Calculated properties

| Compound | Space group | Functional | Formation energy [eV atom⁻¹] |
|---|---|---|---|
| MgO$_3$Zn$_2$ | P-4m2 | PBEsol | -1.85 |
| LaPdAu2 | R3m | PBEsol | -0.63 |
| AlCuRu$_2$ | R-3m | HSE06 | -0.02 |
| AlGaPSb | P-4m2 | PET-OMAD-S (machine-learned potential) | -0.24 |